DFT results

Nb2MoO8 (space group Cm) by DFT-LDA -> orientationally averaged effective hole mass (harmonic average) 2.021 m_e
Ba2SrPbTe4 (space group P2/m) by DFT-LDA -> orientationally averaged effective hole mass (harmonic average) 0.554 m_e
NaAgF2 (space group P21/m) by optB86b-vdW (remark: doubtful) -> orientationally averaged effective hole mass (harmonic average) 2.826 m_e
InGaBSb3 (space group Cc) by DFT (r2SCAN) -> orientationally averaged effective hole mass (harmonic average) 0.111 m_e
Li3TaS4 (space group P-43m) by SOGGA -> orientationally averaged effective hole mass (harmonic average) 1.949 m_e, Voigt–Reuss–Hill shear modulus 6.65 GPa, Young's modulus E in the Hill approximation 16.77 GPa, C11 32.38 GPa, C12 1.38 GPa
CsRbCa2P2 (space group P4mm) by MS0 -> orientationally averaged effective hole mass (harmonic average) 1.020 m_e
sodium thioantimonate (space group P-43m) by optB88-vdW (remark: doubtful) -> orientationally averaged effective hole mass (harmonic average) 2.708 m_e
LaRhH6 (space group R-3m) by DFT-LDA -> orientationally averaged effective hole mass (harmonic average) 0.384 m_e
Tl2AgIrCl6 (space group P-3m1) by DFT (PBEsol) -> orientationally averaged effective hole mass (harmonic average) 1.699 m_e, Voigt–Reuss–Hill shear modulus 4.98 GPa, Young's modulus E in the Hill approximation 13.35 GPa, C11 27.61 GPa, C12 10.74 GPa
Sc3InS6 (space group R3) by DFT-LDA -> orientationally averaged effective hole mass (harmonic average) 0.444 m_e
AlInSSe2 (space group Cc) by DFT (PBEsol) -> orientationally averaged effective hole mass (harmonic average) 0.605 m_e, Voigt–Reuss–Hill shear modulus 16.08 GPa, Young's modulus E in the Hill approximation 39.70 GPa, ω_max(Γ) of the simulation cell 481.4 1/cm, E_mix (ref. Al2SSe2 and In2SSe2, both Cc) 4.002 meV atom⁻¹, Poisson's ratio (Voigt–Reuss–Hill average) 0.234
Ga7As6N (space group I-4m2) by DFT (r2SCAN) -> orientationally averaged effective hole mass (harmonic average) 0.110 m_e
PdIn2F6 (space group Fm-3m) by DFT-LDA -> orientationally averaged effective hole mass (harmonic average) 1.457 m_e, Voigt–Reuss–Hill shear modulus 5.78 GPa, Young's modulus E in the Hill approximation 16.35 GPa, C11 41.18 GPa, C12 26.40 GPa
Cs4RbCuO2Se (space group P4/mmm) by DFT (PBEsol) (remark: doubtful) -> orientationally averaged effective hole mass (harmonic average) 2.089 m_e
ZrGeS3Se (space group Cmc21) by rVV10 -> orientationally averaged effective hole mass (harmonic average) 0.527 m_e, Voigt–Reuss–Hill shear modulus 18.33 GPa, Young's modulus E in the Hill approximation 46.08 GPa, Poisson's ratio (Voigt–Reuss–Hill average) 0.257
Mg3BeSTe3 (space group R3m) by DFT (PBEsol) -> orientationally averaged effective hole mass (harmonic average) 0.521 m_e, Voigt–Reuss–Hill shear modulus 16.98 GPa, Young's modulus E in the Hill approximation 45.34 GPa, C11 72.69 GPa, C12 38.02 GPa